Q: What does DFT-r2SCAN give for the orthorhombic ordered Rh₂W₀.₈₇₅Mo₀.₁₂₅O₆(100) surface (space group Fmmm, No. 69)?
A: The specific surface energy is 1.34 J/m².

Q: What does r2SCAN+U give for the (001) surface of CoMn2O4 (space group I41/amd) (remark: may be polar)?
A: The specific surface energy is 1.23 J/m².

Q: What does DFT-r2SCAN give for the tetragonal La₂O(103) surface (space group P4/mmm, No. 123)?
A: The specific surface energy is 0.84 J/m².

Q: What does DFT-PBEsol give for the monoclinic SrCaCrNbO₆(111̄) surface (space group Pc, No. 7)?
A: The specific surface energy is 1.27 J/m².

Q: What does DFT-r2SCAN give for the CrB-type scandium monosilicide(010) surface (space group Cmcm, No. 63)?
A: The specific surface energy is 1.21 J/m².

Q: What does DFT-r2SCAN give for the Cr3Si-type Nb₃Si(100) surface?
A: The specific surface energy is 2.27 J/m².

Task: estimate the DFT-r2SCAN result for the cubic Ti₄N₃(100) surface (space group Pm3̄m, No. 221).
Answer: specific surface energy 1.56 J/m²

Task: estimate the DFT-r2SCAN result for the (001) surface of MoAlGe (space group F222).
Answer: specific surface energy 2.03 J/m²

Task: estimate the DFT-r2SCAN result for the antiperovskite Ti₃TlN(100) surface.
Answer: specific surface energy 1.68 J/m²

Q: What does DFT-r2SCAN give for the triclinic Pd₁₃B₂(110) surface (space group P1̄, No. 2)?
A: The specific surface energy is 1.69 J/m².

Q: What does r2SCAN+rVV10 give for the trigonal Mg₂ZnO₃(101̄2) surface (space group P3̄m1, No. 164)?
A: The specific surface energy is 1.19 J/m².

Task: estimate the DFT-r2SCAN result for the orthorhombic La₂Pt₃Ge(102) surface (space group Pmm2, No. 25).
Answer: specific surface energy 0.96 J/m²

Q: What does r2SCAN+rVV10 give for the tetragonal CuHg₂GaSe₄(110) surface (space group I4̄2m, No. 121)?
A: The specific surface energy is 0.42 J/m².

Task: estimate the DFT-r2SCAN result for the orthorhombic Y₂NiIn₂Sn₄(130) surface (space group Cmmm, No. 65) (without spin polarization).
Answer: specific surface energy 0.85 J/m²

Task: estimate the DFT-r2SCAN result for the (010) surface of ThAuAl2 (space group Cmcm).
Answer: specific surface energy 1.00 J/m²

Q: What does DFT-r2SCAN give for the (10-1) surface of GaAl3N4 (space group Cm)?
A: The specific surface energy is 2.28 J/m².

Q: What does DFT-r2SCAN give for the hexagonal Zn₂Ti₃O₈(112̄2) surface (space group P6₃mc, No. 186)?
A: The specific surface energy is 1.16 J/m².

Task: estimate the r2SCAN+D4 result for the monoclinic NbPtMoS₇(203̄) surface (space group C2/m, No. 12).
Answer: specific surface energy 0.43 J/m²

Task: estimate the DFT-r2SCAN result for the monoclinic ordered CuAlTe₁.₅S₀.₅(110) surface (space group C2, No. 5).
Answer: specific surface energy 0.39 J/m²

Task: estimate the DFT-r2SCAN result for the triclinic Li₁₃Ni₉O₂₂(1̄11) surface (space group P1̄, No. 2).
Answer: specific surface energy 1.12 J/m²

Task: estimate the DFT-r2SCAN result for the orthorhombic Hf₃GaN(001) surface (space group Cmcm, No. 63).
Answer: specific surface energy 2.23 J/m²

Task: estimate the r2SCAN+rVV10 result for the (011) surface of InRe4C14O14I3 (space group P-1) (remark: perhaps lowered by a distortion).
Answer: specific surface energy 0.07 J/m²

Task: estimate the DFT-r2SCAN result for the orthorhombic SrAg₂GeS₄(011) surface (space group I222, No. 23).
Answer: specific surface energy 0.45 J/m²

Q: What does DFT-r2SCAN give for the tetragonal AgAu₅Ga(112) surface (space group P4/mmm, No. 123)?
A: The specific surface energy is 0.83 J/m².